Calculated properties

When BiCa2NSn (space group P4/mmm, #123) is calculated with r2SCAN, the V/N is 23.0 A^3/atom.
We ran r2SCAN on CaN6Sc2Zr3 (space group C2/m, #12) and found that its V/N is 12.2 A^3/atom.
We ran r2SCAN on Mo2Pd4Pt3 (space group P-1, #2) and found that its V/N is 15.0 A^3/atom.
When Ca2In2S5 (space group P-3m1, #164) is calculated with r2SCAN+rVV10, the V/N is 24.9 A^3/atom.
We ran r2SCAN on GeMn2NY (space group Cmcm, #63) and found that its V/N is 15.0 A^3/atom.
We ran r2SCAN on In3La (space group I4/mmm, #139) and found that its V/N is 27.4 A^3/atom.
We ran r2SCAN on AlHf2In (space group P4/mmm, #123) and found that its V/N is 20.0 A^3/atom.
We ran r2SCAN+rVV10 on C10H12Cl4CoN2 (space group P-1, #2) and found that its V/N is 12.1 A^3/atom.